Formula & Space group & System & Method & Result \\
\hline
YSc2In2N5 & Immm & -0.8% biaxial strain in the (001) plane & HSEsol & calculated direct gap Eg,dir 2.024 eV \\
SnSi3 & P21/m & - & PBEsol & lowest ω_opt(Γ) (< 0 if imaginary) 31.76 cm⁻¹ \\
LaAuAl & P63/mmc & - & PBE & formation energy -0.71 eV per atom \\
Al4SnO8 & C2/m & biaxial ε∥ = -0.75%, (001) plane & PBEsol & effective mass of electrons 0.41 m_0 \\
Ti3Se5S & - & two-dimensional structure, biaxial strain ε∥ = +1.5% & revPBE & D(E) averaged from about 0.2 eV below to about 0.2 eV above EF 0.202 states/eV per atom \\
Ba2ZrTiO6 & P4/mmm & at 4 GPa & PBE & calculated direct gap Eg,dir 2.382 eV \\
Pb2HfTiO6 & Pmm2 & - & PBEsol & lattice constant a 4.013 Å; unit-cell parameter b 7.931 Å; lattice constant c 4.212 Å; mass density 9.126 g/cm3; mean nearest-neighbor separation 2.036 Å; shortest O–neighbor distance in the first coordination shell 1.762 Å \\
HfSnO4 & R-3m & - & r2SCAN & cell volume per atom 10.8 Å3/atom \\